Computed values

[LAK] Ag2PdO2(010) surface (Immm), 6.7 Å thick layer: work function = 4.87 eV
[PBEsol] Pd4Au4Bi, (100) thin film, roughly 9 angstroms thick, using the ordered phase's crystallographic axes: work function = 4.79 eV
[PBEsol] Zr2Co2Au(100) surface (P4/mbm), 10.4 Å thick layer: work function = 3.71 eV
[PBEsol] Ta3Mo3S5NSe6, freestanding sheet, intermediate pair (remark: doubtful): work function = 5.80 eV
[MS1] ScV2 (I4/mmm), (100) surface, 7.9 Å film: work function = 3.16 eV
[optB88-vdW] Ti2VSi2Ge(010) surface (Cmmm), 6.4 Å thick layer: work function = 3.65 eV
[AM05] Y3Co2Sn3 (C2/m), (010) surface, 8.6 Å film: work function = 3.69 eV
[optPBE-vdW] Ti5Ir6Zn(001) surface (Immm), 12.3 Å thick layer: work function = 4.72 eV
[WC] BaRhGe3(100) surface (I4mm), 11.3 Å thick layer: work function = 3.59 eV
[N12] Ti3Mo2(0001) surface (R-3m), 18.3 Å thick layer: work function = 3.36 eV
[HSE06] Au2AgIn2 (Pmmn), (100) surface, 9.2 Å film: work function = 4.50 eV
[r2SCAN+SOC] BaIrIn2(001) surface (Cmcm), 16.1 Å thick layer: work function = 3.62 eV
[HSE06] MoNiSi(100) surface (Pnma), 8.9 Å thick layer: work function = 4.82 eV
[GAM] ordered Hf0.75Ti0.25Te2, freestanding sheet: work function = 4.66 eV
[PBEsol] W2Mo, (101) thin film, ~12 Å thick ({310} of the parent cubic lattice), outermost W replaced by Ta: work function = 3.87 eV
[HSE06] Ba3Al2GeSi(010) surface (Imm2), 12.5 Å thick layer: work function = 3.09 eV
[PBEsol+D3] Zn2In2S5 (R3m), freestanding sheet, 2-layer stack (remark: doubtful): work function = 7.19 eV
[LDA] In8Al(100) surface (I4/mmm), 10.1 Å thick layer: work function = 3.88 eV
[HSE06] MgMnPd6 (I4mm), (100) surface, 7.8 Å film: work function = 4.61 eV
[HSE06] Mg3Rh2NiIn3(10-10) surface (P-62m), 6.5 Å thick layer (remark: doubtful): work function = 4.08 eV
[PBEsol] MgRh2Zn2 (P4/mbm), (100) surface, 10.3 Å film: work function = 4.43 eV
[r2SCAN+D3(BJ)] Hf3NbAl2 (P-3m1), (10-10) surface, 8.3 Å film: work function = 3.83 eV
[PBEsol] SrPtZn, (10-10) thin film, approximately 12 Å thick, indexed in the ordered unit cell, with Ba on the outermost Sr sites: work function = 2.06 eV
[r2SCAN] LaCuNiGe2 (I-4m2), (100) surface, 4.2 Å film: work function = 3.75 eV
[r2SCAN] CaPd2GeSi(100) surface (I4mm), 4.2 Å thick layer: work function = 3.95 eV
[PBEsol] Sr3Bi2O(110) surface (Cmcm), 7.5 Å thick layer: work function = 2.53 eV
[r2SCAN] Ta2NbRu2Cu(110) surface (P4mm), 8.5 Å thick layer: work function = 4.42 eV
[r2SCAN] TiTaNbRh (P4mm), (110) surface, 6.7 Å film: work function = 4.29 eV
[r2SCAN+D3(BJ)-ATM] PtTa2Se6, sheet: work function = 5.10 eV
[PBEsol+SOC] MnAl2Ge(001) surface (Cmcm), 3.9 Å thick layer: work function = 3.80 eV
[HSE06] MgScHfFe (P4mm), (110) surface, 6.5 Å film: work function = 3.81 eV
[HSE06] Zr4CuC2N (R-3m), (11-20) surface, 6.6 Å film: work function = 2.83 eV